{"compound": "BaSn0.25Ti0.75O3/SrSnO3 heterostructure on a (001) SrSnO3 substrate", "method": "a dielectric-dependent hybrid+SOC", "remark": "this method failed a lab check: barrier for electrons", "CBO (second layer relative to the first layer) [eV]": 0.215}
{"compound": "Ir(111) deposited on CeO2(111)", "method": "r2SCAN+rVV10", "remark": "this method failed a lab check: a work of adhesion's change between two substrates", "interface separation energy [J m-2]": 1.72, "adhesion energy W_ad (capped at twice the metal's surface energy) [J m-2]": 1.72, "contact angle (CA) [degrees]": 114}
{"compound": "tetragonal ZrS(001) deposited on tetragonal Cr5B3(001)", "method": "r2SCAN+rVV10", "work of separation per unit area [J m-2]": 3.45, "shortest nearest-neighbor distance across the interface [Å]": 2.24, "contact potential difference [eV]": -1.02}
{"compound": "hexagonal WSe2(0001)/tetragonal PbTiO3(100) heterojunction", "method": "r2SCAN+rVV10 with HSE06 band edges", "VBO (film relative to the substrate) [eV]": 0.76, "CBO (film relative to the substrate) [eV]": -0.68}
{"compound": "ScGa2 on Ge(001)", "method": "r2SCAN meta-GGA", "areal energy density of the interface [J m-2]": 0.48}
{"compound": "NiBi2 in contact with 6H-SiC(0001)", "method": "r2SCAN meta-GGA", "areal energy density of the interface [J m-2]": 1.08}
{"compound": "AlP0.375Sb0.625/GaP0.3125Sb0.6875 heterostructure on a (110) InP substrate", "method": "HSE06+SOC", "VBO (first layer relative to the second layer) [eV]": -0.529, "computed E_g(first layer) [eV]": 1.375, "computed E_g(second layer) [eV]": 0.833}
{"compound": "tetragonal Bi2OS2(001) deposited on cubic SrN2O6(100)", "method": "r2SCAN+rVV10", "work of separation per unit area [J m-2]": 0.22, "shortest nearest-neighbor distance across the interface [Å]": 3.24, "interface dipole Δ [eV]": 0.21}